[PBEsol] AlN (wurtzite), Gd content 8.33% of cation sites, (0001) film at -2% biaxial strain, one quasi-random Al44Gd4N48 cell (remark: not checked against measurements): lattice constant a = 3.113 Å, lattice constant c = 5.112 Å
[r²SCAN+rVV10] Ce-doped polar orthorhombic ZrO2 (Pca2₁) with Ce on 6.25% of cation sites, stress-free, one quasi-random Zr30Ce2O64 cell: lattice constant a = 5.289 Å, lattice constant b = 5.088 Å, lattice constant c = 5.110 Å